{"compound": "YTi3", "space_group": "P63/mmc", "method": "r2SCAN meta-GGA", "mean Bader charge (Y) [e]": 1.12, "mean Bader charge (Ti) [e]": -0.37}
{"compound": "TlNbB2O6", "space_group": "Pna21", "method": "r2SCAN meta-GGA", "mean electron effective mass [m_e]": 1.20}